Relaxed structures from a DFT study of pyridine adsorbed on Ge(100)-(2×1), with one SH and one H on each dimer, and every SH on the same side of the row

They can include metastable forms and reference structures, such as a clean host or a free molecule. Learned potentials proposed many of the starting structures, and made any amorphous part.

A slab (C5Ge56H29NS4), relaxed in r2SCAN+rVV10 with the first 32 atoms held:
95
Lattice="11.3135 0 0 0 11.3135 0 0 0 33" pbc="T T F"
H 3.677 0.849 5.008
H 9.332 0.846 5.002
H 4.809 1.98 5.006
H 10.468 1.982 5.001
H 0.847 3.673 5.001
H 6.505 3.678 5.008
H 1.982 4.81 5.002
H 7.637 4.81 5.006
H 3.675 6.502 5
H 9.333 6.506 5.008
H 4.812 7.638 5.001
H 10.465 7.64 5.005
H 0.85 9.334 5.009
H 6.503 9.33 5.001
H 1.98 10.467 5.006
H 7.641 10.466 5
Ge 2.828 0 5.938
Ge 8.485 0 5.938
Ge 0 2.828 5.938
Ge 5.657 2.828 5.938
Ge 2.828 5.657 5.938
Ge 8.485 5.657 5.938
Ge 0 8.485 5.938
Ge 5.657 8.485 5.938
Ge 1.414 1.414 7.353
Ge 7.071 1.414 7.353
Ge 4.243 4.243 7.353
Ge 9.899 4.243 7.353
Ge 1.414 7.071 7.353
Ge 7.071 7.071 7.353
Ge 4.243 9.899 7.353
Ge 9.899 9.899 7.353
Ge 11.293 0.022 8.759
Ge 2.806 2.849 8.76
Ge 8.507 2.805 8.759
Ge 0.023 5.633 8.756
Ge 5.635 5.679 8.759
Ge 2.849 8.466 8.76
Ge 8.462 8.506 8.76
Ge 5.675 11.294 8.761
Ge 4.234 1.411 10.093
Ge 7.071 4.242 10.084
Ge 9.903 7.068 10.08
Ge 1.412 9.901 10.09
Ge 9.898 1.408 10.253
Ge 1.414 4.241 10.252
Ge 4.245 7.074 10.251
Ge 7.066 9.899 10.253
Ge 5.658 2.824 11.449
Ge 8.495 5.649 11.444
Ge 11.311 8.484 11.447
Ge 2.832 11.3 11.469
Ge 11.312 2.825 11.709
Ge 2.824 5.666 11.704
Ge 5.656 8.485 11.717
Ge 8.485 11.304 11.712
Ge 1.479 1.328 13.011
Ge 6.987 1.479 13
Ge 4.32 4.176 12.993
Ge 9.826 4.316 13.003
Ge 7.19 7.017 12.986
Ge 1.335 7.157 12.997
Ge 9.952 9.788 13.003
Ge 4.162 9.965 13.034
Ge 3.366 2.293 14.239
Ge 7.951 3.346 14.241
Ge 6.202 5.156 14.226
Ge 10.794 6.182 14.244
Ge 5.14 0.516 14.282
Ge 2.287 9.008 14.286
Ge 0.492 10.775 14.262
Ge 8.997 7.968 14.371
H 11.289 5.725 15.626
H 5.503 0.18 15.736
H 8.284 2.947 15.69
H 2.639 8.629 15.735
S 11.144 0.088 16.325
S 2.678 2.878 16.312
S 5.614 5.809 16.311
H 6.489 6.856 16.34
S 8.376 8.566 16.374
H 10.16 10.465 16.389
H 3.793 3.571 16.611
H 8.165 4.936 17.24
H 9.121 7.087 17.337
C 9.186 4.998 17.603
N 9.681 6.232 17.749
H 9.579 2.901 17.751
C 9.972 3.899 17.895
C 10.936 6.456 18.156
H 11.241 7.495 18.184
C 11.274 4.102 18.333
H 0.599 3.253 18.54
C 0.449 5.398 18.472
H 1.467 5.584 18.785

A slab (C5Ge56H29NS4), relaxed in r2SCAN+rVV10 with the first 32 atoms held:
95
Lattice="11.3135 0 0 0 11.3135 0 0 0 33" pbc="T T F"
H 3.677 0.849 5.008
H 9.332 0.846 5.002
H 4.809 1.98 5.006
H 10.468 1.982 5.001
H 0.847 3.673 5.001
H 6.505 3.678 5.008
H 1.982 4.81 5.002
H 7.637 4.81 5.006
H 3.675 6.502 5
H 9.333 6.506 5.008
H 4.812 7.638 5.001
H 10.465 7.64 5.005
H 0.85 9.334 5.009
H 6.503 9.33 5.001
H 1.98 10.467 5.006
H 7.641 10.466 5
Ge 2.828 0 5.938
Ge 8.485 0 5.938
Ge 0 2.828 5.938
Ge 5.657 2.828 5.938
Ge 2.828 5.657 5.938
Ge 8.485 5.657 5.938
Ge 0 8.485 5.938
Ge 5.657 8.485 5.938
Ge 1.414 1.414 7.353
Ge 7.071 1.414 7.353
Ge 4.243 4.243 7.353
Ge 9.899 4.243 7.353
Ge 1.414 7.071 7.353
Ge 7.071 7.071 7.353
Ge 4.243 9.899 7.353
Ge 9.899 9.899 7.353
Ge 11.291 0.021 8.759
Ge 8.507 2.805 8.759
Ge 2.807 2.85 8.76
Ge 0.022 5.634 8.756
Ge 5.634 5.678 8.757
Ge 2.849 8.466 8.76
Ge 8.463 8.509 8.76
Ge 5.676 11.295 8.761
Ge 4.241 1.417 10.094
Ge 7.068 4.241 10.083
Ge 9.901 7.068 10.081
Ge 1.411 9.9 10.09
Ge 4.245 7.073 10.25
Ge 9.898 1.409 10.254
Ge 1.413 4.241 10.252
Ge 7.071 9.905 10.254
Ge 8.484 5.654 11.439
Ge 5.668 2.822 11.461
Ge 0.002 8.477 11.45
Ge 2.828 11.311 11.459
Ge 11.306 2.828 11.71
Ge 2.827 5.661 11.703
Ge 5.662 8.486 11.708
Ge 8.487 11.312 11.722
Ge 1.476 1.331 13.013
Ge 7.002 1.494 13.029
Ge 4.32 4.173 12.994
Ge 9.81 4.32 12.993
Ge 7.178 7.015 12.991
Ge 1.338 7.144 13.004
Ge 9.95 9.78 13.001
Ge 4.173 9.976 13.006
Ge 3.368 2.287 14.239
Ge 6.182 5.163 14.242
Ge 10.783 6.174 14.241
Ge 0.5 10.761 14.25
Ge 5.143 0.513 14.278
Ge 7.954 3.373 14.281
Ge 2.308 9.013 14.252
Ge 8.987 7.963 14.372
H 11.243 5.67 15.619
H 5.482 0.161 15.735
H 8.329 3.023 15.733
H 2.7 8.67 15.701
S 11.173 0 16.346
S 2.705 2.833 16.332
S 5.508 5.826 16.292
H 10.075 10.512 16.315
H 6.506 6.743 16.428
S 8.34 8.544 16.371
H 3.901 3.347 16.68
H 9.798 7.787 17.343
H 0.635 8.74 17.262
C 0.572 7.714 17.611
N 10.652 7.217 17.75
H 2.668 7.318 17.753
C 1.671 6.922 17.89
C 10.426 5.956 18.135
H 9.387 5.652 18.159
C 1.465 5.613 18.307
C 0.17 5.122 18.436
H 2.311 4.969 18.507
H 11.296 4.099 18.729

A slab (C5Ge56H29NS4), relaxed in r2SCAN+rVV10 with the first 32 atoms held:
95
Lattice="11.3135 0 0 0 11.3135 0 0 0 33" pbc="T T F"
H 3.677 0.849 5.008
H 9.332 0.846 5.002
H 4.809 1.98 5.006
H 10.468 1.982 5.001
H 0.847 3.673 5.001
H 6.505 3.678 5.008
H 1.982 4.81 5.002
H 7.637 4.81 5.006
H 3.675 6.502 5
H 9.333 6.506 5.008
H 4.812 7.638 5.001
H 10.465 7.64 5.005
H 0.85 9.334 5.009
H 6.503 9.33 5.001
H 1.98 10.467 5.006
H 7.641 10.466 5
Ge 2.828 0 5.938
Ge 8.485 0 5.938
Ge 0 2.828 5.938
Ge 5.657 2.828 5.938
Ge 2.828 5.657 5.938
Ge 8.485 5.657 5.938
Ge 0 8.485 5.938
Ge 5.657 8.485 5.938
Ge 1.414 1.414 7.353
Ge 7.071 1.414 7.353
Ge 4.243 4.243 7.353
Ge 9.899 4.243 7.353
Ge 1.414 7.071 7.353
Ge 7.071 7.071 7.353
Ge 4.243 9.899 7.353
Ge 9.899 9.899 7.353
Ge 11.294 0.021 8.76
Ge 2.808 2.848 8.757
Ge 8.507 2.807 8.759
Ge 0.022 5.634 8.759
Ge 5.637 5.678 8.761
Ge 2.849 8.466 8.761
Ge 8.46 8.506 8.754
Ge 5.675 11.294 8.76
Ge 4.243 1.419 10.093
Ge 7.072 4.241 10.089
Ge 9.889 7.066 10.079
Ge 1.417 9.903 10.094
Ge 1.422 4.242 10.248
Ge 7.063 9.89 10.247
Ge 9.902 1.414 10.251
Ge 4.241 7.069 10.253
Ge 11.307 8.475 11.437
Ge 5.66 2.833 11.46
Ge 8.488 5.648 11.458
Ge 2.842 11.311 11.465
Ge 0.007 2.834 11.705
Ge 2.833 5.654 11.713
Ge 5.652 8.479 11.718
Ge 8.473 11.309 11.691
Ge 1.498 1.348 13.006
Ge 6.997 1.478 12.994
Ge 4.335 4.18 13.025
Ge 9.836 4.316 13.007
Ge 7.14 6.979 13.014
Ge 1.326 7.143 12.989
Ge 9.964 9.823 12.977
Ge 4.171 9.972 13.028
Ge 7.994 3.313 14.246
Ge 9.019 7.95 14.242
Ge 2.275 9.01 14.233
Ge 0.516 10.788 14.23
Ge 5.144 0.527 14.273
Ge 3.371 2.304 14.27
Ge 6.239 5.089 14.311
Ge 10.798 6.177 14.274
H 5.534 0.196 15.723
H 8.354 2.947 15.693
H 11.163 5.83 15.725
H 2.549 8.628 15.681
S 11.267 0.153 16.297
S 8.428 8.629 16.308
S 2.775 2.894 16.355
H 3.896 3.632 16.541
S 6.063 5.297 16.524
H 7.895 7.433 16.647
H 10.613 10.328 16.606
H 5.285 6.478 16.7
H 5.567 9.319 16.953
N 4.333 7.714 17.322
C 4.608 9.02 17.366
H 2.989 6.214 17.738
C 3.168 7.283 17.809
C 3.723 9.949 17.893
H 3.97 11.004 17.889
C 2.228 8.14 18.363
C 2.512 9.499 18.401
H 1.291 7.749 18.738
H 1.794 10.202 18.805

A slab (C5Ge56H29NS4), relaxed in r2SCAN+rVV10 with the first 32 atoms held:
95
Lattice="11.3135 0 0 0 11.3135 0 0 0 33" pbc="T T F"
H 3.677 0.849 5.008
H 9.332 0.846 5.002
H 4.809 1.98 5.006
H 10.468 1.982 5.001
H 0.847 3.673 5.001
H 6.505 3.678 5.008
H 1.982 4.81 5.002
H 7.637 4.81 5.006
H 3.675 6.502 5
H 9.333 6.506 5.008
H 4.812 7.638 5.001
H 10.465 7.64 5.005
H 0.85 9.334 5.009
H 6.503 9.33 5.001
H 1.98 10.467 5.006
H 7.641 10.466 5
Ge 2.828 0 5.938
Ge 8.485 0 5.938
Ge 0 2.828 5.938
Ge 5.657 2.828 5.938
Ge 2.828 5.657 5.938
Ge 8.485 5.657 5.938
Ge 0 8.485 5.938
Ge 5.657 8.485 5.938
Ge 1.414 1.414 7.353
Ge 7.071 1.414 7.353
Ge 4.243 4.243 7.353
Ge 9.899 4.243 7.353
Ge 1.414 7.071 7.353
Ge 7.071 7.071 7.353
Ge 4.243 9.899 7.353
Ge 9.899 9.899 7.353
Ge 11.293 0.022 8.762
Ge 2.807 2.847 8.761
Ge 8.508 2.806 8.757
Ge 0.022 5.633 8.757
Ge 5.636 5.679 8.761
Ge 2.849 8.466 8.756
Ge 8.46 8.509 8.759
Ge 5.676 11.294 8.759
Ge 4.242 1.413 10.093
Ge 7.073 4.24 10.084
Ge 9.897 7.07 10.079
Ge 1.422 9.903 10.089
Ge 9.898 1.417 10.255
Ge 1.41 4.236 10.253
Ge 4.24 7.074 10.251
Ge 7.069 9.905 10.253
Ge 8.495 5.646 11.448
Ge 0.005 8.479 11.436
Ge 5.666 2.824 11.453
Ge 2.843 11.303 11.467
Ge 8.476 0.013 11.713
Ge 11.309 2.828 11.723
Ge 2.82 5.659 11.701
Ge 5.646 8.498 11.709
Ge 1.498 1.332 13.006
Ge 6.982 1.491 13.027
Ge 4.315 4.169 12.986
Ge 9.821 4.324 13.026
Ge 7.15 7.003 12.973
Ge 1.328 7.144 12.993
Ge 9.984 9.828 12.975
Ge 4.17 9.976 13.042
Ge 6.196 5.134 14.242
Ge 9.02 7.964 14.226
Ge 5.136 0.524 14.31
Ge 3.358 2.312 14.267
Ge 7.959 3.351 14.283
Ge 10.793 6.186 14.279
Ge 2.307 8.974 14.271
Ge 0.542 10.766 14.256
H 5.533 0.171 15.748
H 8.303 3.009 15.74
H 11.155 5.841 15.73
H 2.664 8.533 15.695
H 4.958 6.7 16.172
S 8.405 8.731 16.243
S 11.296 0.172 16.308
S 2.63 3.008 16.272
S 5.757 5.637 16.408
H 3.664 3.86 16.456
H 7.753 7.597 16.578
H 10.695 10.334 16.67
H 2.674 10.23 17.18
N 4.328 9.078 17.626
C 3.624 10.21 17.706
H 6.043 8.106 18.218
C 5.492 9.04 18.276
C 4.043 0.017 18.411
H 3.425 0.905 18.422
C 6.005 10.109 19
C 5.264 11.281 19.066
H 6.963 10.019 19.496
H 5.632 0.824 19.618

A slab (C5Ge56H29NS4), relaxed in r2SCAN+rVV10 with the first 32 atoms held:
95
Lattice="11.3135 0 0 0 11.3135 0 0 0 33" pbc="T T F"
H 3.677 0.849 5.008
H 9.332 0.846 5.002
H 4.809 1.98 5.006
H 10.468 1.982 5.001
H 0.847 3.673 5.001
H 6.505 3.678 5.008
H 1.982 4.81 5.002
H 7.637 4.81 5.006
H 3.675 6.502 5
H 9.333 6.506 5.008
H 4.812 7.638 5.001
H 10.465 7.64 5.005
H 0.85 9.334 5.009
H 6.503 9.33 5.001
H 1.98 10.467 5.006
H 7.641 10.466 5
Ge 2.828 0 5.938
Ge 8.485 0 5.938
Ge 0 2.828 5.938
Ge 5.657 2.828 5.938
Ge 2.828 5.657 5.938
Ge 8.485 5.657 5.938
Ge 0 8.485 5.938
Ge 5.657 8.485 5.938
Ge 1.414 1.414 7.353
Ge 7.071 1.414 7.353
Ge 4.243 4.243 7.353
Ge 9.899 4.243 7.353
Ge 1.414 7.071 7.353
Ge 7.071 7.071 7.353
Ge 4.243 9.899 7.353
Ge 9.899 9.899 7.353
Ge 11.293 0.022 8.758
Ge 2.806 2.849 8.76
Ge 8.508 2.805 8.759
Ge 0.024 5.633 8.756
Ge 5.636 5.679 8.759
Ge 2.849 8.466 8.76
Ge 8.462 8.507 8.76
Ge 5.675 11.294 8.761
Ge 4.236 1.412 10.095
Ge 7.072 4.242 10.084
Ge 9.903 7.069 10.08
Ge 1.413 9.902 10.089
Ge 9.899 1.409 10.253
Ge 1.415 4.241 10.252
Ge 4.246 7.074 10.251
Ge 7.066 9.9 10.253
Ge 8.495 5.65 11.444
Ge -0.001 8.484 11.445
Ge 5.661 2.824 11.451
Ge 2.832 11.301 11.469
Ge 0 2.825 11.71
Ge 2.825 5.666 11.705
Ge 5.657 8.485 11.717
Ge 8.486 11.305 11.712
Ge 1.48 1.329 13.011
Ge 6.99 1.48 13.003
Ge 4.322 4.177 12.995
Ge 9.827 4.317 13.004
Ge 7.19 7.018 12.986
Ge 1.336 7.157 12.996
Ge 9.955 9.789 13.001
Ge 4.163 9.966 13.033
Ge 3.368 2.293 14.239
Ge 7.953 3.349 14.245
Ge 6.203 5.157 14.229
Ge 10.795 6.184 14.243
Ge 5.142 0.515 14.282
Ge 2.288 9.009 14.285
Ge 0.494 10.775 14.262
Ge 8.998 7.971 14.37
H 11.294 5.725 15.624
H 5.502 0.179 15.737
H 8.287 2.958 15.697
H 2.64 8.628 15.734
S 11.145 0.086 16.325
S 2.686 2.873 16.315
S 5.621 5.811 16.315
H 6.493 6.859 16.34
S 8.373 8.579 16.369
H 10.155 10.468 16.384
H 3.807 3.554 16.617
H 8.209 4.996 17.245
H 9.166 7.138 17.343
C 9.231 5.053 17.607
H 9.614 2.955 17.752
N 9.731 6.285 17.755
C 10.012 3.95 17.895
C 10.988 6.504 18.157
H 11.298 7.541 18.188
C 0.003 4.148 18.331
H 0.64 3.297 18.535
C 0.497 5.442 18.468
H 1.517 5.625 18.778

A slab (C5Ge56H29NS4), relaxed in r2SCAN+rVV10 with the first 32 atoms held:
95
Lattice="11.3135 0 0 0 11.3135 0 0 0 33" pbc="T T F"
H 3.677 0.849 5.008
H 9.332 0.846 5.002
H 4.809 1.98 5.006
H 10.468 1.982 5.001
H 0.847 3.673 5.001
H 6.505 3.678 5.008
H 1.982 4.81 5.002
H 7.637 4.81 5.006
H 3.675 6.502 5
H 9.333 6.506 5.008
H 4.812 7.638 5.001
H 10.465 7.64 5.005
H 0.85 9.334 5.009
H 6.503 9.33 5.001
H 1.98 10.467 5.006
H 7.641 10.466 5
Ge 2.828 0 5.938
Ge 8.485 0 5.938
Ge 0 2.828 5.938
Ge 5.657 2.828 5.938
Ge 2.828 5.657 5.938
Ge 8.485 5.657 5.938
Ge 0 8.485 5.938
Ge 5.657 8.485 5.938
Ge 1.414 1.414 7.353
Ge 7.071 1.414 7.353
Ge 4.243 4.243 7.353
Ge 9.899 4.243 7.353
Ge 1.414 7.071 7.353
Ge 7.071 7.071 7.353
Ge 4.243 9.899 7.353
Ge 9.899 9.899 7.353
Ge 11.292 0.019 8.76
Ge 8.508 2.805 8.758
Ge 2.808 2.853 8.755
Ge 0.021 5.637 8.761
Ge 5.635 5.677 8.759
Ge 2.848 8.466 8.762
Ge 8.465 8.506 8.757
Ge 5.676 11.295 8.761
Ge 4.248 1.431 10.088
Ge 7.07 4.239 10.084
Ge 9.89 7.066 10.091
Ge 1.412 9.901 10.097
Ge 1.421 4.244 10.249
Ge 7.07 9.894 10.246
Ge 9.9 1.409 10.253
Ge 4.242 7.071 10.252
Ge 2.835 0.014 11.447
Ge 5.668 2.831 11.466
Ge 8.476 5.648 11.455
Ge 11.312 8.471 11.459
Ge 8.473 -0.001 11.706
Ge 0.002 2.834 11.701
Ge 2.841 5.647 11.714
Ge 5.665 8.476 11.707
Ge 1.495 1.354 13.005
Ge 7.003 1.49 13.018
Ge 4.356 4.191 13.024
Ge 9.812 4.3 12.993
Ge 7.114 6.954 13.017
Ge 1.34 7.129 13.01
Ge 9.956 9.814 12.999
Ge 4.183 9.989 12.981
Ge 10.775 6.161 14.246
Ge 8.993 7.931 14.245
Ge 2.305 9.03 14.202
Ge 0.523 10.784 14.228
Ge 5.137 0.521 14.27
Ge 3.377 2.314 14.25
Ge 7.97 3.344 14.276
Ge 6.197 5.115 14.395
H 5.482 0.147 15.722
H 8.38 2.951 15.703
H 11.103 5.765 15.698
H 2.68 8.749 15.658
S 11.303 0.089 16.336
S 2.807 2.921 16.349
S 8.402 8.502 16.348
H 3.971 3.598 16.538
S 5.903 5.47 16.52
H 7.643 7.383 16.528
H 10.374 10.439 16.49
H 2.012 5.614 16.848
H 4.261 6.372 16.966
C 2.18 6.583 17.306
N 3.454 6.982 17.388
H 0.14 7.085 17.701
C 1.172 7.399 17.785
C 3.807 8.163 17.909
H 4.867 8.386 17.885
C 1.509 8.628 18.341
C 2.843 9.017 18.404
H 0.733 9.291 18.701
H 3.13 9.979 18.805

A slab (C5Ge56H29NS4), relaxed in r2SCAN+rVV10 with the first 32 atoms held:
95
Lattice="11.3135 0 0 0 11.3135 0 0 0 33" pbc="T T F"
H 3.677 0.849 5.008
H 9.332 0.846 5.002
H 4.809 1.98 5.006
H 10.468 1.982 5.001
H 0.847 3.673 5.001
H 6.505 3.678 5.008
H 1.982 4.81 5.002
H 7.637 4.81 5.006
H 3.675 6.502 5
H 9.333 6.506 5.008
H 4.812 7.638 5.001
H 10.465 7.64 5.005
H 0.85 9.334 5.009
H 6.503 9.33 5.001
H 1.98 10.467 5.006
H 7.641 10.466 5
Ge 2.828 0 5.938
Ge 8.485 0 5.938
Ge 0 2.828 5.938
Ge 5.657 2.828 5.938
Ge 2.828 5.657 5.938
Ge 8.485 5.657 5.938
Ge 0 8.485 5.938
Ge 5.657 8.485 5.938
Ge 1.414 1.414 7.353
Ge 7.071 1.414 7.353
Ge 4.243 4.243 7.353
Ge 9.899 4.243 7.353
Ge 1.414 7.071 7.353
Ge 7.071 7.071 7.353
Ge 4.243 9.899 7.353
Ge 9.899 9.899 7.353
Ge 11.292 0.02 8.759
Ge 8.508 2.805 8.76
Ge 2.808 2.851 8.759
Ge 0.022 5.634 8.756
Ge 5.635 5.677 8.757
Ge 2.849 8.466 8.76
Ge 8.464 8.508 8.76
Ge 5.677 11.294 8.761
Ge 4.243 1.419 10.092
Ge 7.07 4.242 10.084
Ge 9.902 7.069 10.082
Ge 1.411 9.9 10.09
Ge 4.249 7.073 10.249
Ge 9.899 1.407 10.254
Ge 1.414 4.241 10.252
Ge 7.073 9.905 10.254
Ge 8.485 5.656 11.443
Ge 2.83 0 11.456
Ge 5.671 2.822 11.46
Ge 0.002 8.478 11.452
Ge 11.308 2.827 11.708
Ge 2.831 5.66 11.701
Ge 5.667 8.484 11.709
Ge 8.49 11.309 11.723
Ge 1.479 1.332 13.011
Ge 7.005 1.494 13.028
Ge 4.323 4.173 12.994
Ge 9.813 4.318 12.992
Ge 7.184 7.017 13
Ge 1.344 7.144 13
Ge 9.951 9.777 13.009
Ge 4.176 9.979 12.999
Ge 3.371 2.287 14.24
Ge 6.184 5.161 14.243
Ge 10.795 6.168 14.237
Ge 2.312 9.016 14.245
Ge 0.503 10.763 14.247
Ge 5.145 0.513 14.275
Ge 7.957 3.372 14.281
Ge 9.001 7.952 14.385
H 11.257 5.665 15.614
H 5.483 0.158 15.732
H 8.331 3.02 15.732
H 2.714 8.677 15.691
S 11.178 0.016 16.34
S 2.717 2.83 16.336
S 5.502 5.819 16.292
H 10.093 10.51 16.324
H 6.521 6.71 16.449
S 8.391 8.494 16.405
H 3.921 3.324 16.685
H 0.641 8.806 17.271
H 9.872 7.736 17.365
C 0.641 7.776 17.616
H 2.757 7.506 17.745
N 10.753 7.207 17.762
C 1.786 7.05 17.884
C 10.607 5.933 18.145
H 9.588 5.566 18.18
C 1.664 5.728 18.291
C 0.4 5.162 18.43
H 2.55 5.135 18.476
H 0.278 4.127 18.716

A slab (C5Ge56H29NS4), relaxed in r2SCAN+rVV10 with the first 32 atoms held:
95
Lattice="11.3135 0 0 0 11.3135 0 0 0 33" pbc="T T F"
H 3.677 0.849 5.008
H 9.332 0.846 5.002
H 4.809 1.98 5.006
H 10.468 1.982 5.001
H 0.847 3.673 5.001
H 6.505 3.678 5.008
H 1.982 4.81 5.002
H 7.637 4.81 5.006
H 3.675 6.502 5
H 9.333 6.506 5.008
H 4.812 7.638 5.001
H 10.465 7.64 5.005
H 0.85 9.334 5.009
H 6.503 9.33 5.001
H 1.98 10.467 5.006
H 7.641 10.466 5
Ge 2.828 0 5.938
Ge 8.485 0 5.938
Ge 0 2.828 5.938
Ge 5.657 2.828 5.938
Ge 2.828 5.657 5.938
Ge 8.485 5.657 5.938
Ge 0 8.485 5.938
Ge 5.657 8.485 5.938
Ge 1.414 1.414 7.353
Ge 7.071 1.414 7.353
Ge 4.243 4.243 7.353
Ge 9.899 4.243 7.353
Ge 1.414 7.071 7.353
Ge 7.071 7.071 7.353
Ge 4.243 9.899 7.353
Ge 9.899 9.899 7.353
Ge 11.293 0.022 8.758
Ge 2.807 2.848 8.76
Ge 8.508 2.805 8.759
Ge 0.024 5.633 8.756
Ge 5.636 5.679 8.758
Ge 2.85 8.466 8.76
Ge 8.462 8.507 8.76
Ge 5.676 11.294 8.761
Ge 4.237 1.413 10.095
Ge 7.072 4.243 10.085
Ge 9.904 7.069 10.08
Ge 1.415 9.903 10.088
Ge 9.9 1.409 10.253
Ge 1.416 4.242 10.252
Ge 4.248 7.075 10.251
Ge 7.068 9.901 10.253
Ge 8.496 5.651 11.444
Ge 0.001 8.486 11.444
Ge 5.663 2.825 11.452
Ge 2.834 11.302 11.468
Ge 0.001 2.825 11.709
Ge 2.828 5.666 11.704
Ge 5.66 8.486 11.718
Ge 8.488 11.305 11.713
Ge 1.482 1.329 13.011
Ge 6.993 1.482 13.004
Ge 4.324 4.179 12.996
Ge 9.828 4.317 13.001
Ge 7.194 7.02 12.99
Ge 1.34 7.159 12.993
Ge 9.957 9.789 13.003
Ge 4.165 9.966 13.032
Ge 3.371 2.293 14.238
Ge 7.955 3.351 14.246
Ge 6.206 5.159 14.23
Ge 10.801 6.181 14.239
Ge 5.145 0.515 14.281
Ge 2.289 9.009 14.285
Ge 0.496 10.777 14.262
Ge 9.006 7.97 14.373
H 11.304 5.719 15.616
H 5.503 0.179 15.736
H 8.29 2.965 15.699
H 2.642 8.627 15.733
S 11.15 0.091 16.324
S 2.696 2.868 16.318
S 5.625 5.811 16.317
H 6.504 6.853 16.345
S 8.395 8.572 16.378
H 10.163 10.471 16.389
H 3.828 3.53 16.624
H 8.236 5.066 17.258
H 9.249 7.168 17.358
C 9.262 5.089 17.614
H 9.577 2.979 17.75
N 9.802 6.303 17.762
C 10.009 3.961 17.891
C 11.07 6.479 18.153
H 0.101 7.505 18.187
C 0.01 4.113 18.313
C 0.548 5.389 18.449
H 0.62 3.24 18.507
H 1.577 5.536 18.747

A slab (C5Ge56H29NS4), relaxed in r2SCAN+rVV10 with the first 32 atoms held:
95
Lattice="11.3135 0 0 0 11.3135 0 0 0 33" pbc="T T F"
H 3.677 0.849 5.008
H 9.332 0.846 5.002
H 4.809 1.98 5.006
H 10.468 1.982 5.001
H 0.847 3.673 5.001
H 6.505 3.678 5.008
H 1.982 4.81 5.002
H 7.637 4.81 5.006
H 3.675 6.502 5
H 9.333 6.506 5.008
H 4.812 7.638 5.001
H 10.465 7.64 5.005
H 0.85 9.334 5.009
H 6.503 9.33 5.001
H 1.98 10.467 5.006
H 7.641 10.466 5
Ge 2.828 0 5.938
Ge 8.485 0 5.938
Ge 0 2.828 5.938
Ge 5.657 2.828 5.938
Ge 2.828 5.657 5.938
Ge 8.485 5.657 5.938
Ge 0 8.485 5.938
Ge 5.657 8.485 5.938
Ge 1.414 1.414 7.353
Ge 7.071 1.414 7.353
Ge 4.243 4.243 7.353
Ge 9.899 4.243 7.353
Ge 1.414 7.071 7.353
Ge 7.071 7.071 7.353
Ge 4.243 9.899 7.353
Ge 9.899 9.899 7.353
Ge 11.293 0.022 8.762
Ge 8.508 2.806 8.758
Ge 2.805 2.85 8.76
Ge 0.021 5.634 8.757
Ge 5.635 5.68 8.76
Ge 2.847 8.467 8.758
Ge 8.461 8.507 8.76
Ge 5.678 11.292 8.757
Ge 4.239 1.408 10.085
Ge 7.073 4.243 10.084
Ge 9.899 7.069 10.083
Ge 1.413 9.899 10.092
Ge 4.238 7.074 10.25
Ge 9.901 1.418 10.256
Ge 1.408 4.24 10.255
Ge 7.07 9.903 10.254
Ge 5.661 2.821 11.441
Ge 11.309 8.48 11.45
Ge 8.496 5.647 11.451
Ge 2.831 11.309 11.459
Ge 8.487 0.003 11.711
Ge 0 2.828 11.724
Ge 2.815 5.667 11.705
Ge 5.646 8.493 11.708
Ge 1.483 1.318 13.011
Ge 6.991 1.492 13.005
Ge 4.306 4.16 12.977
Ge 9.829 4.329 13.027
Ge 7.155 7.006 12.98
Ge 1.323 7.152 13.011
Ge 9.987 9.83 13
Ge 4.162 9.979 13.023
Ge 6.198 5.112 14.213
Ge 5.138 0.531 14.272
Ge 3.349 2.3 14.256
Ge 7.969 3.343 14.273
Ge 10.782 6.196 14.292
Ge 9.002 7.976 14.265
Ge 2.303 8.999 14.28
Ge 0.515 10.78 14.313
H 5.545 0.183 15.711
H 8.296 2.999 15.734
H 11.153 5.834 15.738
H 2.715 8.546 15.688
H 4.713 6.479 16.061
S 11.032 0.054 16.296
S 2.675 2.901 16.313
S 8.339 8.611 16.316
S 5.678 5.593 16.375
H 7.48 7.572 16.434
H 3.757 3.683 16.525
H 0.873 11.045 17.018
H 3.714 0.251 17.418
C 3.498 10.551 17.745
H 5.552 9.929 17.882
N 2.206 10.243 17.869
C 4.515 9.643 18.012
H 0.814 8.8 18.323
C 1.878 9.012 18.265
C 4.169 8.367 18.439
C 2.824 8.044 18.571
H 4.937 7.635 18.662
H 2.511 7.059 18.895
